Simulation summary

formula & space group & system & functional & remark & result \\
\hline
Mg$_2$YPd$_4$Al & R-3m & (11-20) face, 4.5 Å film & r2SCAN & - & vacuum work function 3.57 eV \\
PbSnPo2 & R-3m & (11-20) surface, 4.6 Å film & MS0 & doubtful: it includes the strain energy of another functional's geometry & surface energy σ 0.23 J/m² \\
copper(I) oxide & Pn-3m & rhodium on the copper site (RhCu), 1 in 16 & MS1 & doubtful: it includes the strain energy of another functional's geometry & substitution energy 1.09 eV \\
Co$_3$AuSn$_2$ & P-3m1 & (10-10) face, 11.2 Å film & HSE06 & - & computed energy gap 0.00 eV \\
Ba$_2$PbF$_6$ & Immm & (001) face, 12.8 Å film & HSE06 & - & computed energy gap 5.76 eV \\
Pt$_4$NiGa & Cmmm & (010) face, 11.1 Å film & r2SCAN & - & surface energy σ 1.70 J/m² \\
MgYCuP$_2$ & P3m1 & - & HSE06 & - & computed largest energy gap near the Fermi level 0.881 eV; computed highest occupied to lowest unoccupied eigenvalue gap 0.881 eV \\
PtPd$_2$Ni$_9$ & P4/mmm & zinc on the platinum site (ZnPt), 1 in 4 & r2SCAN & - & average DOS within approximately ±0.4 eV of the Fermi level 1.074 states/eV per atom; spin polarization near E$_F$ -72.40 %; total magnetization of the cell 31.28 μ_B; maximum atom-resolved spin moment 0.869 μ_B \\
CoAsO4 & Imma & Mo substituting for As, 1 in 4 & r2SCAN & - & total magnetization of the cell 1 μ_B; maximum atom-resolved spin moment 0.588 μ_B \\
strontium orthosilicate & Fddd & (001) face, 6.4 Å film & HISS & doubtful: it includes the strain energy of another functional's geometry & surface energy σ 0.78 J/m² \\
Sc$_2$ZrPd & P4/mmm & (110) face, 11.6 Å film & PBEsol & - & vacuum work function 3.56 eV \\
Ni$_3$Cu$_2$Ga & Cmmm & (010) face, 10.9 Å film & HSE06 & doubtful: it includes the strain energy of another functional's geometry & surface energy σ 1.83 J/m² \\
Mn$_{23}$C$_6$ & Fm-3m & gold on the manganese site (AuMn) (3-fold site), 1 in 23 & vdW-DF-cx & doubtful & average DOS within approximately ±0.4 eV of the Fermi level 1.065 states/eV per atom; spin polarization near E$_F$ 3.78 %; total magnetization of the cell 9.008 μ_B; maximum atom-resolved spin moment 2.033 μ_B \\
Ta3IrRu3Al & I4mm & - & r2SCAN & - & average DOS within approximately ±0.4 eV of the Fermi level 0.497 states/eV per atom \\
Hf$_4$MoPd & P4/mmm & (101) face, 9.4 Å film & r2SCAN & - & surface energy σ 2.23 J/m² \\
InGa3Al2N3AsP2 & P1 & - & PET-OMat-S (machine-learned potential) & - & E$_f$ -0.24 eV per atom \\
BaCu$_2$HfSe$_4$ & I222 & (001) face, 12.7 Å film & r2SCAN+SOC & doubtful: it includes the strain energy of another functional's geometry & surface energy σ 0.24 J/m² \\
CsCdInP$_2$ & C2/m & (100) face, 13.7 Å film & HSE06 & - & computed energy gap 1.38 eV \\
SrMg$_2$I$_6$ & - & chlorine on the iodine site (ClI) (next to 2 Mg and 1 Sr) in a sheet, 1 in 18 & r2SCAN & - & valence band maximum below the vacuum level 6.83 eV \\
Pb$_5$Sn$_3$Te$_8$ & Cmmm & germanium on the lead site (GePb) (site 3 of 3), 1 in 10 & HSE06 & doubtful: the cells may differ in a second way, such as a distortion that only some of them made, so their differences needn't come from the stated change & substitution energy 0.97 eV \\
Pd$_7$Au$_3$Zn$_2$ & Fmmm & silver on the zinc site (AgZn), 1 in 6 & vdW-DF2 & - & average DOS within approximately ±0.4 eV of the Fermi level 0.700 states/eV per atom \\
Yb$_4$Rh$_7$Ge$_6$ & Im-3m & neutral rhodium vacancy (VRh) (4-fold site), 34-atom cell & TASK & 4f moments left out & average DOS within approximately ±0.4 eV of the Fermi level 0.328 states/eV per atom; total magnetization of the cell 0.011 μ_B; maximum atom-resolved spin moment 0.001 μ_B \\
B8 aluminium phosphide & - & (10-10) face, 9.3 Å film & LDA & doubtful: it includes the strain energy of another functional's geometry & surface energy σ 1.34 J/m² \\
Na$_2$MnTiS$_4$ & P2/m & iron on the manganese site (FeMn), 1 in 4 & r2SCAN & - & cell length a 6.366 Å; b 3.595 Å; length of lattice vector c 6.849 Å; average distance from the dopant site to its 6 nearest neighbors 2.510 Å; relative change in mean atomic volume -0.614 % \\